DFT results

We ran SG4 on Ti6Sn2O (No. 225) and found that its mean atomic volume is 15.7 Å^3/atom.
We ran PBEsol on ZrTiN (No. 65) and found that its mean atomic volume is 13.9 Å^3/atom.